Computed values

## AlGaAs2 in P-4m2, #115, (100) facet, 10.2 Å thick film
LDA results
remark: doubtful: it includes the strain energy of another functional's geometry
surface energy σ: 0.88 J m-2

## CaAl2Si2 in P-3m1, #164, (11-20) facet, 8.3 Å thick film
PET-MAD-S 1.6 (machine-learned potential) results
surface energy σ: 1.04 J m-2